Co2Rh3Ir3Zr8 [Cm] was studied in HSE06 (remark: doubtful: it includes the strain energy of another functional's geometry), where its formation energy equals -0.78 eV per atom.